Computed values

InAlSb2 in R3m / DD-r²SCANH / theoretical smallest direct gap 1.096 eV
Zn3Sn2S3Se2 in #160, under 2 GPa pressure / PBEsol (remark: doubtful: differences from other cells or methods may come from unequal k-meshes, smearings or other settings; without LO-TO splitting) / highest zone-center phonon 257 cm⁻¹
BaAu2Ga2 in #139, +2.25% uniaxial strain parallel to [001] / HSE12 / density of states within about 0.2 eV of the Fermi level 0.428 states/eV per atom / energy relative to the unstrained cell 1.320 meV/atom / uniaxial stress, positive in tension 0.763 GPa
TaW2Ti2 in #139, in the unit cell of TaW2Mo2 / r2SCAN / mean distance to the nearest neighbour 2.702 Å / mean distance from the Ti site to its 8 nearest neighbours 2.783 Å
Ga4Cd in #12 / PET-OMat-S (machine-learned potential) / formation energy 0.04 eV per atom
titanite-type CaAlSiO4F / PBEsol / static dielectric constant 9.9
Hg2ZnCd3Se6 in P1 / HSE06 / highest zone-centre vibration of the computed cell 195.7 cm⁻¹ / energy of mixing from HgZn2Se3 and HgCd2Se3 in the Cc structure 3.912 meV/atom
Au4AgSn3 in #25, +1% uniaxial strain parallel to [001] / PBEsol / lowest optical phonon at the zone centre (negative if imaginary) 24.87 cm⁻¹
Al6WO12 in #148, under 4 GPa pressure / r2SCAN / volume 8.9 Å³ per atom
AgSc2AsSe2 in #119 / MS0 / hole mass (harmonic mean over directions) 0.927 m_e
Li2Cu3Ni3 in #69 / PBEsol / bulk modulus 133 GPa
Cs2GeP2 in #72 / HSE06 / volume 34.8 Å³ per atom
AgLaYAl in #216 / LDA (VWN) / density of states within about 0.2 eV of the Fermi level 1.097 states/eV per atom / mean Fermi velocity 2.003 10⁵ m/s
HfTe2 in #186 / HSE06+D3(BJ) / theoretical band gap 0.00 eV
ScZrCu2 in #99 / HSE06 (remark: without LO-TO splitting) / highest zone-center phonon 232 cm⁻¹
γ′-TiCo3 / MEAM (force field) / lowest optical phonon at the zone centre (negative if imaginary) 173.6 cm⁻¹
AgSnBr3 in #1 / PBEsol / volume 33.9 Å³ per atom
Mg2ZnO3 in #15 / r²SCAN+D4 (remark: doubtful: it includes the strain energy of another functional's geometry) / formation energy -2.60 eV per atom
SrLa2S2F4 in #139 / BLYP / formation energy -3.50 eV per atom
CrCuTe4 in #10 / r2SCAN / lattice constant a 5.644 Å / lattice constant b 3.969 Å / lattice constant c 7.239 Å / density 6.411 g/cm³ / mean distance to the nearest neighbour 2.655 Å / β of the conventional cell 91.26 °
RbRhSe2 in #160 / MS1 / electron effective mass 0.37 electron masses
ε-Bi2O3 in Pccn, -1.5% biaxial strain in the (100) plane / PBEsol (remark: without LO-TO splitting) / highest zone-center phonon 588 cm⁻¹
RbIO3 in #31 / PBEsol / formation energy -1.11 eV per atom
Ba3La4O9 in R-3 / r²SCAN+rVV10 / volume 19.7 Å³ per atom
L12 Ni3Sn, +0.8% uniaxial strain parallel to [001] / HSE06 (remark: without LO-TO splitting) / highest zone-center phonon 256 cm⁻¹
MoCr7 in #139, +2% (001) biaxial strain / HSE06 / lowest optical phonon at the zone centre (negative if imaginary) -46.44 cm⁻¹
CuNiSb2 in #164 / vdW-DF3-opt2 / density of states within about 0.2 eV of the Fermi level 0.393 states/eV per atom / mean Fermi velocity 7.227 10⁵ m/s
PdAs2 in #58 / PET-MAD-S 1.6 (machine-learned potential) (remark: without LO-TO splitting) / highest zone-center phonon 258 cm⁻¹
Hf2ZnN in #166, -1.2% (0001) biaxial strain / r2SCAN / lowest optical phonon at the zone centre (negative if imaginary) 113.0 cm⁻¹
Si6Sn2CGe3 in Fmm2 / r2SCAN / volume 21.7 Å³ per atom
Sn2PbSiO8 in #44 / mBEEF / theoretical band gap 1.03 eV
La3C2 in #164 / PBEsol / lowest optical phonon at the zone centre (negative if imaginary) 53.09 cm⁻¹ / resistivity from phonons at 300 K (in the basal plane) 101.7 μΩ cm / resistivity from phonons at 300 K (along c) 298.9 μΩ cm / electron-phonon coupling constant λ 0.685 / electrons' mean free path at 300 K 2.719 nm